[r²SCAN+rVV10] PbSnSe2 in R-3m, point defect Cl_Se (next to 6 Pb), 1 in every 16 substituted: substitution energy = -0.2 eV
[r²SCAN+rVV10+SOC] AuCu2 in I41/amd, (001) surface, 23.0 Å film: surface energy = 1.6 J/m²
[HISS] Hf8CN5 in Cm: density of states within about 0.4 eV of the Fermi level = 0.375 states/eV per atom
[r²SCAN] FrTl2In in P2_1/m: density of states within about 0.4 eV of the Fermi level = 0.460 states/eV per atom
[HSE06] CdAlSbTe in R3m, Bi substituting for Te, 1 in 7: computed widest gap near the Fermi level = 1.206 eV, computed gap between filled and empty levels = 0.000 eV
[r²SCAN] Pb8S3Se3Te2 in Pm, point defect Sn_Pb (site 1 of 8), 1 in every 16 substituted: substitution energy = 0.5 eV
[PBEsol] Rh2Pt3 in I4/mmm, (110) face, d_slab = 7.7 Å: density of states within about 0.2 eV of the Fermi level = 1.641 states/eV per atom
[MACE-MPA-0 (machine-learned potential)] IrRh2Co4 in C2/m: volume = 13 Å³ per atom